Experimentally, unstrained Si (Fd-3m) has a highest zone-centre phonon of 520 cm⁻¹ (Raman scattering). Within DFT (PBE), elemental silicon-III (+2% biaxial strain in the (001) plane, other dimensions held) (remark: without LO-TO splitting) is found to have a highest optical phonon frequency at Γ of 423 cm-1.
ZrCoBi (space group F-43m) was studied in PET-OMat-S (machine-learned potential) (remark: without LO-TO splitting), where its highest optical phonon frequency at Γ equals 211 cm-1.
CdZn3S2Te2 (space group No. 35) (+1.5% uniaxial strain along [001]) was studied in PET-OMAD-S (machine-learned potential), where its volume per atom equals 25 Å³/atom.
Within DFT (PBE), ilmenite-type potassium metaantimonate (+4.5% shear strain between [0001] and [11-20]) is found to have a mean distance to the closest neighbouring atom of 2.135 Å, a smallest first-neighbour distance of antimony of 2.026 Å and a d_max from Sb to its first coordination shell of 2.054 Å.
Zn2Ga3AlO8 (space group No. 166) was studied in HSE06@PBE, where its calculated E_gap equals 4.6 eV.
Within HSE06@PBE, HfSiC2 (space group No. 186) is found to have a calculated smallest direct gap of 1.897 eV.
When CdS (greenockite, hexagonal, P63mc) is measured, the density is 4.82 g/cm³. Within DFT (PBEsol), CdS (cadmium monosulfide) (space group No. 194) is found to have a lattice constant a of 3.818 Å, a c of 6.376 Å, a crystal density of 5.962 g/cm³ and a mean distance to the closest neighbouring atom of 2.720 Å.
Within optB88-vdW, WMo2ReS8 (space group No. 187) is found to have a formation energy from the elements of -0.9 eV per atom.
NbSbBr (space group No. 156) was studied in rev-vdW-DF2, where its formation energy from the elements equals -0.4 eV per atom.
Within GW (G0W0 from PBE), AlScInN3 (space group No. 156) is found to have a calculated E_gap of 2.7 eV.
Cs2AuAsCl6 (space group No. 123) was studied in PET-MAD-S 1.6 (machine-learned potential), where its lowest q = 0 optical phonon frequency ν_opt (minus sign if imaginary) equals -116.2 cm-1.
Within GW (G0W0 from PBE), orthorhombic potassium metaniobate (+0.75% shear strain between [100] and [010]) is found to have a calculated E_gap of 3.2 eV.